Simulation summary

When Se (R-3) is calculated with r²SCAN+D3(BJ)+SOC, the ΔE relative to P3121 is 25.08 meV per atom. When stishovite (SiO2) (P42/mnm) is calculated with WC (remark: doubtful: it includes the strain energy of another functional's geometry), the ΔE relative to P3121 is 78.16 meV per atom.